According to SevenNet-l3i5 (machine-learned potential), K2 Li1 O6 Os2 (#148) (-2.4% uniaxial strain along [0001], other dimensions held) has an energy relative to the unstrained cell of 3.068 meV/atom and a uniaxial stress, positive in tension of -2.954 GPa.
According to MACE-MPA-0 (machine-learned potential), Al6 V1 Zr1 (#123) (+2.25% shear strain between [110] and [001]) has an energy relative to the unstrained cell of 1.985 meV/atom and a shear stress of 1.785 GPa.
At the LDA level, Al1 Ga1 P2 (#160) (-0.75% biaxial strain in the (11-20) plane) shows an energy relative to the unstrained cell of 1.381 meV/atom and a mean in-plane stress, positive in tension of -1.415 GPa.
According to rigid-ion Morse (force field), ScAl3O6 (R3) (+3.6% uniaxial strain along [0001], other dimensions held) has an energy relative to the unstrained cell of 14.62 meV/atom and a uniaxial stress, positive in tension of 13.80 GPa.
At the PBE level, tetragonal LaOCl (-1.5% biaxial strain in the (001) plane) shows an energy relative to the unstrained cell of 3.403 meV/atom and a mean in-plane stress, positive in tension of -1.784 GPa.
At the MACE-MPA-0 (machine-learned potential) level, HfWO5 (Pmm2) (+1% biaxial strain in the (001) plane) shows an energy relative to the unstrained cell of 3.755 meV/atom and a mean in-plane stress, positive in tension of 4.030 GPa.
According to PET-OMat-S (machine-learned potential), Pd7 Se2 (#14) (-2.4% biaxial strain in the (010) plane) has an energy relative to the unstrained cell of 7.128 meV/atom and a mean in-plane stress, positive in tension of -3.021 GPa.
At the PBE level, Ca1 F4 Sr1 (#166) (+3% biaxial strain in the (0001) plane, other dimensions held) shows an energy relative to the unstrained cell of 11.31 meV/atom and a mean in-plane stress, positive in tension of 4.059 GPa.